Compound; Case; Theory; Minimum Cl-Ru distance from the solute [Å]; Bader partial charge of the Cl impurity atom [e]; Voronoi volume of the Cl solute [Å³]
Cl impurity at the (10-13) symmetric tilt boundary with [1-210] tilt axis in hexagonal close-packed Ru; most stable site, solute coverage of 1 atom per 0.67 nm²; DFT (r2SCAN); 2.35; -0.53; 14.8